[HSE] Lu2ZrO5 (space group P-1): calculated least direct gap = 5.17 eV, calculated band gap with spin-orbit coupling = 5.10 eV